Calculations on gaseous GeF4 (name: germanium tetrafluoride) with r2SCAN-D4//ωB97X-D3(BJ) (remark: not checked against measurements) yield an adiabatic ionisation potential (AIP) of 14.30 eV, an electron affinity at the fixed neutral geometry of 0.25 eV, an EA_adiab of 1.56 eV and an E(neutral) − E(anion) at the anion's equilibrium geometry of 3.61 eV.
With r2SCAN-D4//ωB97X-D3(BJ), we obtain for gaseous CF3C≡CH (name: 3,3,3-trifluoropropyne) an adiabatic ionisation potential (AIP) of 11.49 eV.